When the aqueous-phase F⁻ attack that cleaves the Si–N bond of the SiN_x model cluster Si(OH)3-NH2 (no further explicit waters, etchant at 1 mol/L, associative path) is calculated with LC-ωPBE-D3(BJ)/SMD//B3LYP-D4 (remark: this method missed its lab check; the change with temperature is unreliable; with so few waters the separated reactants lie too high, so the etchant seems too reactive; ωB97M-V's Si-N barriers are far below those from measured etch rates), the per-bond log10 TST rate (rate in s⁻¹) for 1 M etchant at T = 80 °C is 4.1. We ran r2SCAN-D4/SMD//B3LYP-D4 on HF-mediated Sn–O bond scission in aqueous Sn(OH)3-OSn(OH)2CH3 (a molecular model of a tin-oxo photoresist) (3 additional explicit water molecules, 1 M etchant, pathway in which the metal first binds the incoming group) (remark: this method missed its lab check; the change with temperature is unreliable; rough, as its top isn't a saddle; the metal has fewer neighbors than in many solids, so may react far more easily than its film; the metal may hold too few waters; ωB97M-V's barriers on metals are below measured ones; forms with a further bridge, which can be much lower, were left out) and found that its per-bond log10 TST rate (rate in s⁻¹) for 1 M etchant at T = 80 °C is 7.2. We ran LC-ωPBE-D3(BJ)/SMD//B3LYP-D4 on aqueous-phase hydrolysis by H2O of the Si–O bond of the SiO_xN_y model cluster SiF3-OSi(NH2)3 (extra explicit H2O: 3, medium: pure water, mechanism: associative) (remark: this method missed its lab check; the change with temperature is unreliable; a lower path may exist) and found that its base-10 logarithm of the per-bond Eyring rate (s⁻¹) in neat water at 80 °C is 4.0 and its base-10 logarithm of the per-bond Eyring rate (s⁻¹) in neat water at 160 °C is 5.8. When the aqueous oxidation of the Si-Ge bond of Si(OH)3-GeH3 (a cluster model of SiGe) by H2O2 (3 further explicit waters, etchant at 1 mol/L, multistep oxidation) is calculated with r2SCAN-D4/SMD//B3LYP-D4 (remark: this method missed its lab check; the change with temperature is unreliable; ωB97M-V's barriers for Ge and SiGe are far above those from measured etch rates), the per-bond log10 TST rate (rate in s⁻¹) for 1 M etchant at T = 80 °C is 2.9. We ran LC-ωPBE-D3(BJ)/SMD//B3LYP-D4 on Al–O bond cleavage in Al(OH)2(H2O)-OAl(OH)2(H2O) (a cluster model of Al2O3) by HCl in aqueous solution (with 3 extra waters treated explicitly, 1 mol L⁻¹ preassembled etchant, metal first coordinates the incoming group) (remark: this method missed its lab check; the change with temperature is unreliable; the metal has fewer neighbors than in many solids, so may react far more easily than its film; the metal may hold too few waters; ωB97M-V's barriers on metals are below measured ones; forms with a further bridge, which can be much lower, were left out) and found that its log10 of the reaction rate per bond in 1/s from the Eyring equation at 80 °C with the preassociated etchant complex at 1 M is 4.2. When the oxidative attack of H2O2 together with HF on the Si–Si bond of the silicon model cluster Si(OH)3-SiH3 in water (3 additional explicit water molecules, 1 M preassociated etchant, stepwise oxidation) is calculated with LC-ωPBE-D3(BJ)/SMD//B3LYP-D4 (remark: this method missed its lab check; the change with temperature is unreliable), the log10 of the reaction rate per bond in 1/s from the Eyring equation at 80 °C with the preassociated etchant complex at 1 M is -6.3. We ran r2SCAN-D4/SMD//B3LYP-D4 on the Ge–H oxidation reaction between the germanium model cluster GeH(GeH3)F-H and H2O2 in water (3 more waters included explicitly, 1 mol dm⁻³ etchant, oxidation proceeds stepwise) (remark: this method missed its lab check; the change with temperature is unreliable; ωB97M-V's barriers for Ge and SiGe are far above those from measured etch rates) and found that its per-bond log10 TST rate (rate in s⁻¹) for 1 M etchant at T = 80 °C is -3.6. We ran r2SCAN-D4/SMD//B3LYP-D4 on the aqueous cleavage of the Al-O bond of Al(OH)2(H2O)-OSi(OH)3 (a cluster model of a silicate of Al) by water (3 extra explicit H2O, pure water, hydrolysis reaction) (remark: this method missed its lab check; the change with temperature is unreliable; the metal has fewer neighbors than in many solids, so may react far more easily than its film; the metal may hold too few waters; ωB97M-V's barriers on metals are below measured ones; forms with a further bridge, which can be much lower, were left out) and found that its base-10 logarithm of the per-bond Eyring rate (s⁻¹) in neat water at 80 °C is 6.8 and its base-10 logarithm of the per-bond Eyring rate (s⁻¹) in neat water at 160 °C is 7.8. When the aqueous-phase reaction GeH(GeH3)(SiH3)-GeH3 + H2O (Ge–Ge cleavage, SiGe cluster model) (adduct-free direct route in pure H₂O, 3 explicit waters in addition to the reactants) is calculated with LC-ωPBE-D3(BJ)/SMD//B3LYP-D4 (remark: this method missed its lab check; the change with temperature is unreliable; a lower path may exist; ωB97M-V's barriers for Ge and SiGe are far above those from measured etch rates), the base-10 logarithm of the per-bond Eyring rate (s⁻¹) in neat water at 80 °C is -16.1 and the base-10 logarithm of the per-bond Eyring rate (s⁻¹) in neat water at 160 °C is -11.9. We ran ωB97M-V/C-PCM//B3LYP-D4 on HF2⁻-mediated Ge–O bond breaking with NH4⁺ participation in the GeO2 model compound Ge(OH)3-OGe(OH)3 in water (associative route in 1 M pre-associated etchant with 3 extra explicit solvent waters) (remark: this method missed its lab check; the change with temperature is unreliable) and found that its log10 of the reaction rate per bond in 1/s from the Eyring equation at 80 °C with the preassociated etchant complex at 1 M is 7.8. We ran ωB97M-V/C-PCM//B3LYP-D4 on the oxidation of the Ge–Si bond in the SiGe cluster model Ge(SiH3)(OH)2-SiH3 by H2O2 in aqueous solution (no further explicit waters, etchant at 1 mol/L, one-step oxidation) (remark: this method missed its lab check; the change with temperature is unreliable; B3LYP-D4 and ωB97M-V disagree, so the saddle may be misplaced; a lower path may exist; probably too high, as this functional overestimates saddles with a long O-O bond; ωB97M-V's barriers for Ge and SiGe are far above those from measured etch rates) and found that its per-bond log10 TST rate (rate in s⁻¹) for 1 M etchant at T = 80 °C is -12.0. We ran r2SCAN-D4/SMD//B3LYP-D4 on the aqueous oxidation of the Si-H bond of Si(GeH3)2(SiH3)-H (a cluster model of SiGe) by HO2⁻ (3 further explicit waters, etchant at 1 mol/L, multistep oxidation) (remark: this method missed its lab check; the change with temperature is unreliable) and found that its per-bond log10 TST rate (rate in s⁻¹) for 1 M etchant at T = 80 °C is 4.3. We ran r2SCAN-D4/SMD//B3LYP-D4 on the aqueous cleavage of the Si-N bond of Si(NH2)3-NHSiH3 (a cluster model of silicon nitride) by acetic acid (3 added explicit waters, c(etchant) = 1 mol/L, along the associative path) (remark: this method missed its lab check; the change with temperature is unreliable; probably overstates the barrier, as another protonated group would leave first; ωB97M-V's Si-N barriers are far below those from measured etch rates) and found that its per-bond log10 TST rate (rate in s⁻¹) for 1 M etchant at T = 80 °C is -0.5. When the aqueous cleavage of the Si-O bond of Si(OH)-O at a corner of the cage Si4O6, whose other corners bear H (a cluster model of SiO2) by OH⁻ (3 added explicit waters, c(etchant) = 1 mol/L, along the associative path) is calculated with LC-ωPBE-D3(BJ)/SMD//B3LYP-D4 (remark: this method missed its lab check; the change with temperature is unreliable), the per-bond log10 TST rate (rate in s⁻¹) for 1 M etchant at T = 80 °C is 3.3. When the aqueous cleavage of the Si-N bond of Si(SiH3)(NH2)2-NHSiH3 (a cluster model of silicon-rich nitride) by water (extra explicit H2O: 3, medium: pure water, mechanism: associative) is calculated with PBE0-D3(BJ)/SMD//B3LYP-D4 (remark: this method missed its lab check; the change with temperature is unreliable; ωB97M-V's Si-N barriers are far below those from measured etch rates), the base-10 logarithm of the per-bond Eyring rate (s⁻¹) in neat water at 80 °C is 1.5 and the base-10 logarithm of the per-bond Eyring rate (s⁻¹) in neat water at 160 °C is 2.0. We ran ωB97M-V/C-PCM//B3LYP-D4 on the aqueous cleavage of the Si-N bond of Si(NH2)3-NHSiF3 (a cluster model of silicon nitride) by H3PO4 (3 further explicit waters, etchant at 1 mol/L, associative path) (remark: this method missed its lab check; the change with temperature is unreliable; probably overstates the barrier, as another protonated group would leave first; ωB97M-V's Si-N barriers are far below those from measured etch rates) and found that its per-bond log10 TST rate (rate in s⁻¹) for 1 M etchant at T = 80 °C is -8.1 and its per-bond log10 TST rate (rate in s⁻¹) for 1 M etchant at T = 160 °C is -4.4. When the rupture of the silicon–silicon bond in a Si(SiH3)2(OH)-SiH3 cluster representing silicon by two molecules of HF in aqueous medium (associative route in 1 M pre-associated etchant with 3 extra explicit solvent waters) is calculated with ωB97M-V/C-PCM//B3LYP-D4 (remark: this method missed its lab check; the change with temperature is unreliable), the log10 of the reaction rate per bond in 1/s from the Eyring equation at 80 °C with the preassociated etchant complex at 1 M is -6.1. When the ZrF3-NHZr(OH)3 + OH⁻ reaction in water (Zr–N cleavage, cluster model of an oxidized Zr nitride surface) (3 additional explicit water molecules, 1 M etchant, hydrolysis) is calculated with PBE0-D3(BJ)/SMD//B3LYP-D4 (remark: this method missed its lab check; the change with temperature is unreliable; the metal has fewer neighbors than in many solids, so may react far more easily than its film; the metal may hold too few waters; ωB97M-V's barriers on metals are below measured ones; forms with a further bridge, which can be much lower, were left out), the per-bond log10 TST rate (rate in s⁻¹) for 1 M etchant at T = 80 °C is 7.2. When OH⁻-induced splitting of Ti(OH)3-OTi(OH)3 (TiO2 model cluster) at its Ti–O bond under aqueous conditions (3 additional explicit water molecules, 1 M etchant, hydrolysis) is calculated with LC-ωPBE-D3(BJ)/SMD//B3LYP-D4 (remark: this method missed its lab check; the change with temperature is unreliable; the metal has fewer neighbors than in many solids, so may react far more easily than its film; the metal may hold too few waters; ωB97M-V's barriers on metals are below measured ones; forms with a further bridge, which can be much lower, were left out), the per-bond log10 TST rate (rate in s⁻¹) for 1 M etchant at T = 80 °C is 7.1. When the aqueous cleavage of the Si-O bond of Si(OSi(OH)3)2(OH)-OSi(OH)3 (a cluster model of SiO2) by HF (3 added explicit waters, c(etchant) = 1 mol/L, along the associative path) is calculated with ωB97M-V/C-PCM//B3LYP-D4 (remark: this method missed its lab check; the change with temperature is unreliable), the per-bond log10 TST rate (rate in s⁻¹) for 1 M etchant at T = 80 °C is 1.1. When the reaction in water in which H2SO5 oxidizes the Si–H bond of SiH(SiH3)2–H (a molecular model of silicon) (microsolvated by 3 additional waters, 1 M etchant with its components preassociated, oxidation in a single step) is calculated with LC-ωPBE-D3(BJ)/SMD//B3LYP-D4 (remark: this method missed its lab check; the change with temperature is unreliable; B3LYP-D4 and ωB97M-V disagree, so the saddle may be misplaced), the log10 of the reaction rate per bond in 1/s from the Eyring equation at 80 °C with the preassociated etchant complex at 1 M is -12.7 and the log10 of the reaction rate per bond in 1/s from the Eyring equation at 130 °C with the preassociated etchant complex at 1 M is -10.5. When the aqueous cleavage of the Si-N bond of Si(OSiH3)2(OH)-NHSiH3 (a cluster model of silicon oxynitride) by OH⁻ (3 further explicit waters, etchant at 1 mol/L, associative path) is calculated with LC-ωPBE-D3(BJ)/SMD//B3LYP-D4 (remark: this method missed its lab check; the change with temperature is unreliable; ωB97M-V's Si-N barriers are far below those from measured etch rates), the per-bond log10 TST rate (rate in s⁻¹) for 1 M etchant at T = 80 °C is 4.6. When the aqueous cleavage of the As-O bond of As(OH)2-OAs(OH)2 (a cluster model of the native oxide of a III-V compound of As) by H2O2 (keeping its O-O bond) (direct reaction in 1 M etchant without forming an adduct, 3 extra explicit solvent waters) is calculated with r2SCAN-D4/SMD//B3LYP-D4 (remark: this method missed its lab check; the change with temperature is unreliable; a lower path may exist), the per-bond log10 TST rate (rate in s⁻¹) for 1 M etchant at T = 80 °C is 2.1. We ran LC-ωPBE-D3(BJ)/SMD//B3LYP-D4 on the aqueous cleavage of the Sn-O bond of Sn(OH)3-OZn(OH)(H2O)2 (a cluster model of an oxide of In, Ga, Zn or Sn, such as IGZO or ITO) by HCl (with 3 extra waters treated explicitly, 1 mol L⁻¹ preassembled etchant, metal first coordinates the incoming group) (remark: this method missed its lab check; the change with temperature is unreliable; the metal has fewer neighbors than in many solids, so may react far more easily than its film; the metal may hold too few waters; ωB97M-V's barriers on metals are below measured ones; forms with a further bridge, which can be much lower, were left out) and found that its log10 of the reaction rate per bond in 1/s from the Eyring equation at 80 °C with the preassociated etchant complex at 1 M is 3.3.